Computed values

According to r2SCAN+rVV10, γ-InSe:As (R3m) with 2% of Se replaced by As (3.4 × 10^20 cm^-3) (bulk layered crystal, periodic array of neutral dopants, site beside 3 In (in its layer's lower half, along z), at the undoped r2SCAN+rVV10 lattice, a competing form, moved to the site beside 3 In (in its layer's upper half, along z), site symmetry 3m) (remark: not checked against measurements) has an energy relative to the preferred configuration with 3m site symmetry of 0.00 eV, a mean nearest-neighbour distance of arsenic of 2.595 Å and a displacement of the As atom from its ideal lattice site of 0.16 Å.
At the r2SCAN+rVV10 level, γ-InSe:Ge (R3m) with 3.12% of In replaced by Ge (5.3 × 10^20 cm^-3) (bulk layered crystal, periodic array of neutral dopants, site beside 3 Se and 1 In (in its layer's upper half, along z), at the undoped r2SCAN+rVV10 lattice, a competing form, moved to the site beside 3 Se and 1 In (in its layer's lower half, along z), site symmetry 3m) (remark: not checked against measurements) shows an energy relative to the preferred configuration with 3m site symmetry of 0.01 eV, a mean nearest-neighbour distance of germanium of 2.617 Å, a d_min(Ge–NN) of 2.540 Å, a largest first-shell Ge–neighbor separation of 2.849 Å, a displacement of the Ge atom from its ideal lattice site of 0.10 Å and a magnetic moment per dopant atom of 0.81 Bohr magnetons.
According to r²SCAN, Be-doped 4H-SiC (P6₃mc, 3.0×10²¹ cm⁻³, 6.25% of Si sites substituted) (periodic array of neutral dopants, site beside 4 C (hexagonal), at the undoped r2SCAN lattice, a competing form, moved to the site beside 4 C (quasi-cubic), site symmetry 3m) (remark: not checked against measurements) has an energy relative to the preferred configuration with 3m site symmetry of 0.06 eV, a mean nearest-neighbour distance of beryllium of 1.918 Å, a d_min(Be–NN) of 1.804 Å, a largest first-shell Be–neighbor separation of 1.956 Å and a displacement of the Be atom from its ideal lattice site of 0.10 Å.